Simulation summary

- In2GaAlSb4 (space group P3m1): PBEsol volume 32 Å³ per atom
- Au4CoCuSn2 (space group I4mm): SevenNet-l3i5 (machine-learned potential) volume 18 Å³ per atom
- NaIn3 (space group Fm-3m): LDA volume 24 Å³ per atom
- Ta2Nb2AsP3 (space group Cm): PBE volume 16 Å³ per atom